Computed values

SiC in P63mc, 4H polytype, in uniaxial strain normal to (11-20), lateral lattice held | GGA-PBEsol (remark: not checked against measurements) | ideal strength in uniaxial strain (first peak of the true stress) 57.0 GPa | engineering tensile strain at the peak stress 27 %
hexagonal gallium nitride (GaN) in P6₃mc, wurtzite structure, in uniaxial strain normal to (0001), lateral lattice held | HSE06 on r2SCAN geometries (remark: not checked against measurements) | ideal strength in uniaxial strain (estimated at r2SCAN's peak strain) 33.6 GPa
HfO2 in P21/c, baddeleyite structure, axes a < b < c, β = 100°, in uniaxial strain normal to (010), lateral lattice held | RPBE (remark: not checked against measurements) | ideal strength in uniaxial strain (first peak of the true stress) 15.0 GPa | engineering tensile strain at the peak stress 6.6 %
cubic ruthenium aluminide (RuAl) in Pm3̄m, in uniaxial strain normal to (111), lateral lattice held | r²SCAN (remark: not checked against measurements; run without spin, though a magnetic state lies lower at the highest stress; in r2SCAN an instability sets in before the peak) | ideal strength in uniaxial strain (first peak of the true stress) 33.4 GPa | engineering tensile strain at the peak stress 30 % | ratio of the ideal strength to the longitudinal modulus 0.083
hexagonal ruthenium (Ru) in P6₃/mmc, in uniaxial strain normal to (11-20), lateral lattice held | GGA-PBEsol (remark: not checked against measurements; in r2SCAN an instability sets in before the peak) | ideal strength in uniaxial strain (first peak of the true stress) 46.8 GPa | engineering tensile strain at the peak stress 18 %
cubic molybdenum (Mo) in Im3̄m, in uniaxial strain normal to (100), lateral lattice held | RPBE (remark: not checked against measurements; in r2SCAN an instability sets in before the peak) | ideal strength in uniaxial strain (first peak of the true stress) 41.4 GPa | engineering tensile strain at the peak stress 24 %
cubic germanium (Ge) in Fd3̄m, in uniaxial strain normal to (111), lateral lattice held | HSE06 on r2SCAN geometries (remark: not checked against measurements; a rough estimate, from a coarse k-mesh) | ideal strength in uniaxial strain (estimated at r2SCAN's peak strain) 14.9 GPa
cubic indium phosphide (InP) in F4̄3m, in uniaxial strain normal to (110), lateral lattice held | GGA-PBEsol (remark: not checked against measurements) | ideal strength in uniaxial strain (first peak of the true stress) 13.4 GPa | engineering tensile strain at the peak stress 24 %
GaAs in F-43m, in uniaxial strain normal to (100), lateral lattice held | HSE06 on r2SCAN geometries (remark: not checked against measurements; a rough estimate, from a coarse k-mesh) | ideal strength in uniaxial strain (estimated at r2SCAN's peak strain) 21.2 GPa
cubic carbon (C) in Fd3̄m, in uniaxial strain normal to (100), lateral lattice held | RPBE (remark: not checked against measurements; in r2SCAN an instability sets in before the peak) | ideal strength in uniaxial strain (first peak of the true stress) 214.6 GPa | engineering tensile strain at the peak stress 39 %
hexagonal aluminum nitride (AlN) in P6₃mc, wurtzite structure, in uniaxial strain normal to (10-10), lateral lattice held | RPBE (remark: not checked against measurements) | ideal strength in uniaxial strain (first peak of the true stress) 39.7 GPa | engineering tensile strain at the peak stress 17.2 %
NiAl in Pm-3m, in uniaxial strain normal to (100), lateral lattice held | GGA-PBEsol (remark: not checked against measurements; in r2SCAN an instability sets in before the peak) | ideal strength in uniaxial strain (first peak of the true stress) 34.4 GPa | engineering tensile strain at the peak stress 57 %
hexagonal tantalum nitride (TaN) in P6̄m2, WC-type structure, in uniaxial strain normal to (11-20), lateral lattice held | RPBE (remark: not checked against measurements) | ideal strength in uniaxial strain (first peak of the true stress) 62.9 GPa | engineering tensile strain at the peak stress 27 %
cubic rhodium (Rh) in Fm3̄m, in uniaxial strain normal to (111), lateral lattice held | RPBE (remark: not checked against measurements; in r2SCAN an instability sets in before the peak) | ideal strength in uniaxial strain (first peak of the true stress) 35.5 GPa | engineering tensile strain at the peak stress 21 %
tetragonal molybdenum disilicide (MoSi₂) in I4/mmm, C11b structure, in uniaxial strain normal to (001), lateral lattice held | RPBE (remark: not checked against measurements; in r2SCAN an instability sets in before the peak) | ideal strength in uniaxial strain (first peak of the true stress) 33.9 GPa | engineering tensile strain at the peak stress 18 %
cubic cobalt disilicide (CoSi₂) in Fm3̄m, fluorite-type structure, in uniaxial strain normal to (100), lateral lattice held | r²SCAN (remark: not checked against measurements; run without spin, though a magnetic state lies lower at the highest stress; in r2SCAN an instability sets in before the peak) | ideal strength in uniaxial strain (first peak of the true stress) 37.4 GPa | engineering tensile strain at the peak stress 48 % | ratio of the ideal strength to the longitudinal modulus 0.140